Formula  Symmetry  System  Method  Result
YInO3 (yttrium indium oxide)  Pnma, orthorhombic  +3% biaxial strain in the (001) plane, other dimensions held  DFT-HSE06  lowest zone-center optical phonon frequency (negative if imaginary) 75.97 cm^-1
NbRu5  P-62m, hexagonal  -  AM05  mean atomic volume 13.9 A^3/atom